Computed values

cubic CoCa₈ in Fm-3m, ε_[110] = +0.75%, uniaxial
functional: PET-OMAD-S (machine-learned potential)
strain-induced change in total energy: 0.205 meV/atom
σ_uniaxial (tensile > 0): 0.239 GPa

C14H12Cl6Si2 in P-1, +1% biaxial strain in the (001) plane
functional: r²SCAN+D3(BJ)
strain-induced change in total energy: 0.075 meV/atom
average in-plane stress (σxx + σyy)/2 (tensile > 0): 0.171 GPa

36H-silicon carbide in P3m1, under biaxial strain of -2.25% in the (0001) plane, other dimensions fixed
functional: CHGNet 0.3.0 (machine-learned potential)
strain-induced change in total energy: 16.47 meV/atom
average in-plane stress (σxx + σyy)/2 (tensile > 0): -11.53 GPa

tetragonal C₄H₈I₄Sn in P-42₁c, +1.5% (110) biaxial strain
functional: optPBE-vdW
strain-induced change in total energy: 0.273 meV/atom
average in-plane stress (σxx + σyy)/2 (tensile > 0): 0.242 GPa

orthorhombic hafnium oxide in Pbcn, under uniaxial strain of +1.5% in the [001] direction, other dimensions fixed
functional: HSE06
remark: doubtful: two programs disagree under PBEsol
strain-induced change in total energy: 2.572 meV/atom

monoclinic PbSr₂B₃P₃O₁₅ in C2, ε_[100] = +3%, uniaxial
functional: PBEsol
strain-induced change in total energy: 3.814 meV/atom
σ_uniaxial (tensile > 0): 3.594 GPa

monoclinic NbSr₂N₃ in C2/c, +2% (001) biaxial strain
functional: r2SCAN
strain-induced change in total energy: 5.922 meV/atom
average in-plane stress (σxx + σyy)/2 (tensile > 0): 2.740 GPa

gamma-molybdenum monocarbide, ε_[1-100] = -2%, uniaxial
functional: MACE-MPA-0 (machine-learned potential)
strain-induced change in total energy: 5.490 meV/atom
σ_uniaxial (tensile > 0): -8.673 GPa

tetragonal Al₂Ga₃As₅ in I-4m2, ε_[100] = +3%, uniaxial
functional: GFN1-xTB (tight binding)
strain-induced change in total energy: 4.455 meV/atom
σ_uniaxial (tensile > 0): 2.001 GPa

monoclinic Al₂Ga₂NP₃ in Cm, under biaxial strain of +2% in the (100) plane, other dimensions fixed
functional: PET-OMat-S (machine-learned potential)
strain-induced change in total energy: 9.786 meV/atom
average in-plane stress (σxx + σyy)/2 (tensile > 0): 4.209 GPa

monoclinic Ni₂Zr₃HfGe₂Si₂ in Cm, -4.5% (010) biaxial strain
functional: MACE-MPA-0 (machine-learned potential)
strain-induced change in total energy: 58.17 meV/atom
average in-plane stress (σxx + σyy)/2 (tensile > 0): -13.11 GPa

orthorhombic GaAlCr₅Mo in Pmm2, +1.2% (001) biaxial strain
functional: PET-MAD-S 1.6 (machine-learned potential)
strain-induced change in total energy: 4.482 meV/atom
average in-plane stress (σxx + σyy)/2 (tensile > 0): 4.748 GPa

orthorhombic Ag₃Au₂ in Immm, under +1.8% shear between [010] and [100]
functional: PET-OMAD-S (machine-learned potential)
strain-induced change in total energy: 0.770 meV/atom
shearing stress: 0.825 GPa

orthorhombic NiCr₅Nb₆ in Immm, under uniaxial strain of -3.6% in the [001] direction, other dimensions fixed
functional: MACE-MPA-0 (machine-learned potential)
strain-induced change in total energy: 19.05 meV/atom
σ_uniaxial (tensile > 0): -11.82 GPa

rhombohedral Be₃Ba₃As₂PH₃ in R3, under biaxial strain of +2.4% in the (10-10) plane, other dimensions fixed
functional: HSE06
remark: doubtful: two programs disagree under PBEsol
strain-induced change in total energy: 8.441 meV/atom

hexagonal CaSb in P6₃/mmc, +3% (0001) biaxial strain
functional: LAK
remark: doubtful: the k-mesh, or the interpolation on it, may be too coarse
strain-induced change in total energy: 13.64 meV/atom
average in-plane stress (σxx + σyy)/2 (tensile > 0): 1.965 GPa

tetragonal ZrBa₂S₂Te₂ in I4/mmm, ε_[001] = -3%, uniaxial
functional: r2SCAN
strain-induced change in total energy: 7.498 meV/atom
σ_uniaxial (tensile > 0): -2.542 GPa

triclinic In₄Al₈Fe₉ in P1, +2.25% (100) biaxial strain
functional: SevenNet-l3i5 (machine-learned potential)
strain-induced change in total energy: 7.491 meV/atom
average in-plane stress (σxx + σyy)/2 (tensile > 0): 3.445 GPa

V3Al in Pm-3n, +0.5% biaxial strain in the (001) plane
functional: BEEF-vdW
remark: doubtful
strain-induced change in total energy: -0.520 meV/atom

rhombohedral indium fluoride in R-3c, -0.75% (0001) biaxial strain
functional: PBEsol
strain-induced change in total energy: 0.451 meV/atom
average in-plane stress (σxx + σyy)/2 (tensile > 0): -0.129 GPa

orthorhombic GeAsSe in Pnna, under biaxial strain of +2.25% in the (001) plane, other dimensions fixed
functional: PET-MAD-S 1.6+D3(BJ) (machine-learned potential)
strain-induced change in total energy: 7.750 meV/atom
average in-plane stress (σxx + σyy)/2 (tensile > 0): 2.053 GPa

hexagonal Cr₅Ge₃C in P6₃/mcm, ε_[0001] = -1.2%, uniaxial
functional: PET-OMat-S (machine-learned potential)
strain-induced change in total energy: 1.313 meV/atom
σ_uniaxial (tensile > 0): -2.991 GPa

trigonal CaCsSbCl₆ in P312, +1% (0001) biaxial strain
functional: LDA
remark: doubtful: it relaxed to a cell whose proportions differ from the given one's by over 8%
strain-induced change in total energy: 0.789 meV/atom
average in-plane stress (σxx + σyy)/2 (tensile > 0): 0.392 GPa

rhombohedral Zn₂CdMgS₄ in R3m, under biaxial strain of +1.5% in the (0001) plane, other dimensions fixed
functional: PET-OMAD-S (machine-learned potential)
strain-induced change in total energy: 4.270 meV/atom
average in-plane stress (σxx + σyy)/2 (tensile > 0): 2.059 GPa

trigonal Cu₄Ca₃Sr in P3m1, ε_[1-100] = +2%, uniaxial
functional: PET-OMAD-S (machine-learned potential)
strain-induced change in total energy: 1.583 meV/atom
σ_uniaxial (tensile > 0): 0.944 GPa

trigonal Hg₃SSe₂ in P3m1, ε_[0001] = -1%, uniaxial
functional: r2SCAN
strain-induced change in total energy: 0.541 meV/atom
σ_uniaxial (tensile > 0): -0.583 GPa

ilmenite-type VCuO₃ in R-3, ε_[0001] = +4.5%, uniaxial
functional: MACE-MPA-0 (machine-learned potential)
strain-induced change in total energy: 10.39 meV/atom
σ_uniaxial (tensile > 0): 6.587 GPa

Co2Cu4Al in C2/m, -3% biaxial strain in the (001) plane, other dimensions held
functional: PBEsol
remark: doubtful
strain-induced change in total energy: 23.55 meV/atom

Mg4ZrAg5 in P4/mmm, -1% biaxial strain in the (110) plane
functional: SevenNet-0 (machine-learned potential)
strain-induced change in total energy: 0.959 meV/atom
average in-plane stress (σxx + σyy)/2 (tensile > 0): -0.825 GPa

monoclinic Ga₂In₂P₃As in Pm, -0.75% (001) biaxial strain
functional: SevenNet-l3i5 (machine-learned potential)
strain-induced change in total energy: 1.008 meV/atom
average in-plane stress (σxx + σyy)/2 (tensile > 0): -0.889 GPa

W3TaB4 in Amm2, +3% biaxial strain in the (100) plane, other dimensions held
functional: PET-MAD-S 1.6 (machine-learned potential)
strain-induced change in total energy: 35.96 meV/atom
average in-plane stress (σxx + σyy)/2 (tensile > 0): 17.63 GPa

tetragonal NiPd₃Fe₄ in I4/mmm, -0.8% (001) biaxial strain
functional: EAM (force field)
strain-induced change in total energy: 0.553 meV/atom
average in-plane stress (σxx + σyy)/2 (tensile > 0): -0.893 GPa